First-principles data

lithium selenoindate (I4_1/amd), Se-site Sb (Sb_Se), 1 in 16 / HSE (remark: doubtful: it includes the strain energy of another functional's geometry) / ΔE_sub: 2.5 eV